Simulation summary

- Ca2Ir5Si4 [Fmmm]: DFT (r2SCAN) colour CIELAB (L*) 76, colour CIELAB (a*) 3, colour CIELAB (b*) 5, colour CIELAB (C*) 6
- Zr3RuB7 [Cmcm]: DFT (r2SCAN) states at the Fermi level 0.31 per eV per atom
- AlPTe4 [No. 112]: r2SCAN+rVV10 shifted to the HSE06 gap refractive index at long wavelengths 3.11, electronic permittivity 9.65, refractive index at 589 nm 4.28, birefringence at long wavelengths 0.051, birefringence at 589 nm 0.244, onset of direct absorption at 1 per μm 1.83 eV
- Hf3Zr3AlSb2 [No. 189]: DFT (r2SCAN) absorption of a small sphere in water (400 to 700 nm) 15 μm²/μm³, absorption of a small sphere in water (700 to 1350 nm) 3.7 μm²/μm³
- PtAg14Au [Amm2]: DFT (r2SCAN) plasma frequency 6.71 eV, rms Fermi velocity 10.5 ×10⁵ m/s, resistivity times mean free path 12.2 ×10⁻¹⁶ Ω m², lowest plasma frequency 6.32 eV, highest plasma frequency 7.39 eV, resistivity times mean free path along best axis 10.7 ×10⁻¹⁶ Ω m²
- chromium(III) sulfide [No. 167]: DFT (r2SCAN) energy above hull 7 meV/atom, cohesive energy 4.20 eV/atom, density 3.89 g/cm³; vs expt.: Cr2S3 (phase not stated): cohesive energy 4.05 eV per atom (heats of formation), density 3.77 g/cm³ (292 K)
- Ta3V3Rh2 [No. 155]: DFT (r2SCAN) calculated band gap with spin-orbit coupling 0.00 eV
- AgTe2 [Pa-3]: r2SCAN+rVV10 reflectance (450 nm) 35 %, reflectance (550 nm) 44 %, reflectance (633 nm) 38 %, reflectance (650 nm) 37 %
- RbKTl2I4 [P2/m]: r2SCAN+rVV10 hole mass (at 6° from the normal to the ab plane) 1.5 m_e, hole mass (along b) 2.8 m_e, hole mass (at 6° from a) 3.1 m_e
- Cu3MoS4 [P-43m]: DFT (r2SCAN) mean Bader charge (Cu) 0.53 e, mean Bader charge (Mo) 1.29 e, mean Bader charge (S) -0.72 e
- Sc2RuGeSi [No. 12]: DFT (r2SCAN) colour CIELAB (L*) 73, colour CIELAB (a*) 2, colour CIELAB (b*) -1, colour CIELAB (C*) 3
- Sc6CuC4 [No. 63]: DFT (r2SCAN) interband ε2 (0.5 eV) 11, interband ε2 (0.75 eV) 18, interband ε2 (1 eV) 21, interband ε2 (1.25 eV) 18, interband ε2 (1.5 eV) 15, interband ε2 (2 eV) 15